Simulation summary

crystal	symmetry	case	functional	remark	result
Sb5Te2	I4/mmm, No. 139	-	r²SCAN+D3(BJ)	-	electronic DOS in a window of about ±0.2 eV centered on the Fermi energy 0.410 states/eV per atom
In2AuSc3	P4/mmm, No. 123	-	DFT (r2SCAN)	-	unit-cell parameter a 3.305 angstrom; cell parameter along the c axis 11.78 angstrom; mass density 7.246 g/cm³; ⟨d_NN⟩ 3.020 angstrom
GaAlNp	P6/mmm, No. 191	P6/mmm order with 20% unlike pairs	DFT (LDA)	doubtful	ΔH_f 0.00 eV atom⁻¹
COS	R3m, No. 160	-	rVV10	-	stiffness matrix element C33 38.35 GPa; stiffness matrix element C44 2.62 GPa; Poisson's ratio (Voigt–Reuss–Hill average) 0.286